First-principles data

1. Ti₄NbMn₅ [#123]: r²SCAN lightness (L*) 77, a* value 0.00, color parameter b* -3, C* (CIELAB color) 3